Simulation summary

Y2O3 (#167), -1.6% biaxial strain in the (11-20) plane
functional: PBE
a: 5.753 Å
unit-cell parameter c: 14.95 Å
D_calc: 5.177 g/cm³
mean NN distance: 2.227 Å
shortest bond length from O to its first coordination sphere: 2.226 Å
longest center-to-vertex distance in the O coordination polyhedron: 2.362 Å
experimental value: unstrained Y2O3 (cubic, Ia-3): density = 5 g/cm³ (theoretical density, X-ray and pycnometer)

SbRuFe2O6 (R3)
functional: r2SCAN
remark: doubtful
magnetization M: 0.10 μ_B/atom

MnCo2 (#164)
functional: LDA
remark: without LO-TO splitting
highest-frequency Γ mode without LO–TO splitting: 324 1/cm

Al3B5N8 (#156)
functional: PBE+D3(BJ)
density of states within about 0.4 eV of the Fermi energy: 0.183 states/eV per atom